Calculated properties

Al4MgZnO8 (aluminum magnesium zinc oxide) [F-43m]
functional: PBE+D3
formation energy from the elements: -2.91 eV/atom

Ba2H3NO6 [P-62m]
functional: PBE+D3
formation energy from the elements: -1.69 eV/atom

Sn2S3Se [Pmc21], sheet, 1 layer
functional: PET-OMat-S+D3(BJ) (machine-learned potential)
formation energy from the elements: -0.42 eV/atom

Li2CdSiGe2 [R3m]
functional: GGA-PBE
formation energy from the elements: -0.10 eV/atom

anhydrite (CaSO4) [Cmcm]
functional: GGA-PBEsol
formation energy from the elements: -2.31 eV/atom
experimental value: formation enthalpy -1434.1 kJ/mol (orthorhombic, 298 K)

AgInSe2 [P3m1]
functional: MACE-MPA-0 (machine-learned potential)
formation energy from the elements: -0.37 eV/atom
experimental value: AgInSe2 (I-42d): formation enthalpy -241.8 kJ/mol, or -0.6265 eV/atom

Ga4TeSSe2 [P3m1]
functional: PBEsol+D3
formation energy from the elements: -0.53 eV/atom

Re3MoS5Se3 [Pm]
functional: BLYP
remark: doubtful: it includes the strain energy of another functional's geometry
formation energy from the elements: -0.27 eV/atom

intermetallic Fe6PtNi [P-6m2]
functional: PET-OMat-S (machine-learned potential)
formation energy from the elements: 0.02 eV/atom

intermetallic CoAg [P-6m2]
functional: optB88-vdW
remark: doubtful: it includes the strain energy of another functional's geometry
formation energy from the elements: 0.54 eV/atom

Zn2As3I [C2/c]
functional: GGA-PBE
formation energy from the elements: -0.25 eV/atom

Ta2Nb4AsP5 [Imm2]
functional: LDA
remark: doubtful: it includes the strain energy of another functional's geometry
formation energy from the elements: -1.01 eV/atom

Ga2NP [Pmn21]
functional: MACE-MPA-0+D3(BJ) (machine-learned potential)
formation energy from the elements: -0.27 eV/atom

MoGeSi [Cmmm]
functional: RPBE
remark: doubtful: it includes the strain energy of another functional's geometry
formation energy from the elements: -0.25 eV/atom

pyrite-type PdAs2
functional: GGA-PBE
formation energy from the elements: -0.32 eV/atom

intermetallic LaPt2Zn [P63/mmc]
functional: PET-MAD-S 1.6 (machine-learned potential)
formation energy from the elements: -1.00 eV/atom

intermetallic Co4NiPt2Cu5 [Pmm2]
functional: GGA-PBE
formation energy from the elements: 0.05 eV/atom

intermetallic TiMo5 [P2/m]
functional: PW91
remark: doubtful: it includes the strain energy of another functional's geometry
formation energy from the elements: -0.09 eV/atom

YSc3O6 [R3]
functional: LDA
remark: doubtful: it includes the strain energy of another functional's geometry
formation energy from the elements: -3.85 eV/atom

Zr2Sn2SeS7, 2D sheet
functional: GGA-PBEsol
formation energy from the elements: -0.91 eV/atom

CdZn2Se3 [P3m1]
functional: PET-OMat-S+D3(BJ) (machine-learned potential)
formation energy from the elements: -0.60 eV/atom

CsKAgBiI5Br [Imm2]
functional: WC
remark: doubtful: it includes the strain energy of another functional's geometry
formation energy from the elements: -1.01 eV/atom

La2Ni8AlGa [P-6m2]
functional: GGA-PBE
remark: doubtful: it includes the strain energy of another functional's geometry
formation energy from the elements: -0.37 eV/atom

Sn3Si (tin silicide) [Fmm2]
functional: r²SCAN
formation energy from the elements: 0.18 eV/atom